Simulation summary

glassy Al$_{2}$O$_{3}$-SrO-SiO$_{2}$ (45.3 mol% SrO and 8.8 mol% SiO$_{2}$, balance Al$_{2}$O$_{3}$) | r2SCAN with HSE06's shift (remark: a learned potential made the glass) | calculated Tauc band gap 5.33 eV | refractive index (633 nm) 1.670
glassy Si$_{0.89}$Y$_{0.06}$Al$_{0.05}$O$_{0.29}$N$_{1.1}$ | r2SCAN with HSE06's shift (remark: a learned potential made the glass) | calculated Tauc band gap 4.70 eV | refractive index (633 nm) 1.968